First-principles data

When tetragonal GaNaTe2 (#122) is calculated with GGA-PBEsol, the calculated largest Eg near the Fermi energy is 1.420 eV and the calculated gap between the highest occupied and lowest unoccupied levels is 1.420 eV.

We ran LDA+U on a Ni dopant on a Nb site (3-fold site) in hexagonal perovskite Nb4Ba5O15 (1 out of 4) (remark: doubtful) and found that its calculated largest Eg near the Fermi energy is 1.166 eV. In experiments on undoped Nb4Ba5O15 (layered perovskite, P-3m1), the band gap is 3.85 eV.

When orthorhombic yttrium(III) telluride (Y2Te3) (#70) is calculated with GW (G0W0 from PBEsol), the calculated largest Eg near the Fermi energy is 1.192 eV and the calculated gap between the highest occupied and lowest unoccupied levels is 1.192 eV.

When a Na dopant on a Ba site (site 2 of 2) in orthorhombic barium titanate (BaTiO3) (#20) (1 out of 6) is calculated with GW (G0W0 from r²SCAN) (remark: doubtful), the calculated largest Eg near the Fermi energy is 1.757 eV. Measurements on undoped BaTiO3 (tetragonal, P4mm) find a band gap of 3.3 eV.

When tetragonal Ga2InAs2Sb (#119) is calculated with HSE06 hybrid DFT, the calculated largest Eg near the Fermi energy is 0.413 eV and the calculated gap between the highest occupied and lowest unoccupied levels is 0.413 eV.

When the neutral Ga vacancy in monoclinic GaCsSe2 (#15) (32-atom host supercell) is calculated with HSE06 hybrid DFT, the calculated largest Eg near the Fermi energy is 1.996 eV, the calculated gap between the highest occupied and lowest unoccupied levels is 0.263 eV, the M_tot per cell is 1 Bohr magnetons and the largest atomic spin magnetic moment is 0.285 Bohr magnetons.

When Co substituting for Si in In2Si2O7 (Fd-3m) (1 in 8) is calculated with r2SCAN meta-GGA (remark: doubtful), the calculated largest Eg near the Fermi energy is 1.130 eV.

We ran DSH on a B dopant on an Al site in orthorhombic Al2Ga3In3N8 (#21) (12.5% B doping) and found that its calculated largest Eg near the Fermi energy is 2.620 eV and its calculated gap between the highest occupied and lowest unoccupied levels is 2.620 eV.